1. hcp Hf, (0001) plane strained biaxially by -1%: AM05 density of states within about 0.2 eV of the Fermi level 0.806 states/eV per atom, mean Fermi velocity 3.868 10⁵ m/s, energy relative to the unstrained cell 3.167 meV/atom, mean in-plane stress, positive in tension -2.258 GPa
2. Y2Si [R-3m]: DFT (PBE) density of states within about 0.2 eV of the Fermi level 1.097 states/eV per atom, mean Fermi velocity 2.484 10⁵ m/s
3. TiNbMoAl5 [No. 123]: DFT (r2SCAN) density of states within about 0.2 eV of the Fermi level 0.509 states/eV per atom
4. LaRu2P2 [No. 139], using the LaRu2Si2 cell parameters: DFT (PBEsol) density of states within about 0.2 eV of the Fermi level 0.441 states/eV per atom, Drude plasma energy (mean over directions) 3.639 eV, Drude plasma energy (in the basal plane) 2.955 eV, Drude plasma energy (along c) 4.717 eV, resistivity times mean free path, ρλ (mean over directions) 17.28 10⁻¹⁶ Ω m², resistivity times mean free path, ρλ (in the basal plane) 24.05 10⁻¹⁶ Ω m²